DFT results

Bi2Pt3Se2 (space group I2_13), -1% [110] uniaxial strain | PBE | density: 11.82 g/cm³ | mean distance to the nearest neighbour: 2.569 Å | shortest distance from Pt to its first shell of neighbours: 2.461 Å | longest distance from Pt to its first shell of neighbours: 2.466 Å | mean transverse strain: 0.428 %
Ge3Sb4 (space group I-43d) | PBEsol | density: 7.163 g/cm³ | mean distance to the nearest neighbour: 2.837 Å | lattice constant a: 8.679 Å | mean distance from the Sb site to its 3 nearest neighbours: 2.837 Å
Pb2Cs2Cl3Br3 (space group Cm) | LDA | density: 4.680 g/cm³ | mean distance to the nearest neighbour: 2.982 Å | lattice constant a: 8.086 Å | lattice constant b: 7.952 Å | lattice constant c: 11.33 Å | β of the conventional cell: 90.20 °
zinc-blende gallium mononitride | PBE | density: 5.908 g/cm³ | mean distance to the nearest neighbour: 1.970 Å | lattice constant a: 4.549 Å | mean distance from the Ga site to its 4 nearest neighbours: 1.970 Å; vs expt.: density = 6.095 g/cm³ (zincblende), a = 4.52 Å (cubic, 300 K)
SnCdCa2Cl8 (space group P4mm) | PBE+D3(BJ) | density: 3.023 g/cm³ | mean distance to the nearest neighbour: 2.700 Å | lattice constant a: 4.969 Å | lattice constant c: 13.24 Å | mean distance from the Cl site to its first shell of neighbours: 3.069 Å
AsTaO4 (space group Cmcm) | PBE | density: 6.353 g/cm³ | mean distance to the nearest neighbour: 1.894 Å | lattice constant a: 7.154 Å | lattice constant b: 7.528 Å | lattice constant c: 6.209 Å | mean distance from the Ta site to its 6 nearest neighbours: 2.012 Å
ZnMg4Se5 (space group I4/m) | PBE | density: 4.496 g/cm³ | mean distance to the nearest neighbour: 2.717 Å | lattice constant a: 8.667 Å | lattice constant c: 5.481 Å | mean distance from the Se site to its 6 nearest neighbours: 2.741 Å
WAu8SSe6 (space group P3m1) | rVV10 | density: 9.377 g/cm³ | mean distance to the nearest neighbour: 2.560 Å | lattice constant a: 4.224 Å | lattice constant c: 25.96 Å | mean distance from the Au site to its first shell of neighbours: 2.698 Å